DFT results

DD-RSH-CAM with spin-orbit coupling predicts that tetragonal Ag2MgSiTe4 (space group I-4) has a calculated band gap of 1.85 eV.
PBE0 predicts that Ba6HfO8 (space group Fm-3m) has a calculated band gap of 4.57 eV.
DD-RSH-CAM with spin-orbit coupling gives ZnGeAsP (space group I212121) a calculated band gap of 1.65 eV.
HSE06 hybrid DFT gives tetragonal ZnAl2GeN4 (space group I-42m) a calculated band gap of 4.27 eV.
HSEsol predicts that Na2HgGeTe4 (space group I-4) has a calculated band gap of 1.72 eV.
DD-r²SCANH with spin-orbit coupling predicts that rhombohedral ZnInAsSe (space group R3m) has a calculated band gap of 1.06 eV.
TASK predicts that orthorhombic barium tetratitanate (space group Pmmn) has a calculated band gap of 3.63 eV. Experiment gives it a band gap of 3.7 eV.
an optimally tuned hybrid with spin-orbit coupling gives tetragonal Li2ZnSiTe4 (space group I-42m) a calculated band gap of 2.02 eV.
r2SCAN meta-GGA predicts that tetragonal Ca5GeSi2 (space group I4/mcm) has a calculated band gap of 0.00 eV.
HSE06 hybrid DFT predicts that tetragonal Sm2PbTe (space group I41/amd) (remark: 4f levels left out) has a calculated band gap of 0.00 eV.
HSE06 hybrid DFT gives tetragonal Cu2BeGeSe4 (space group I-42m) a calculated band gap of 0.83 eV.
HSE06 hybrid DFT predicts that triclinic Sc4Hf3O12 (space group P-1) has a calculated band gap of 5.99 eV.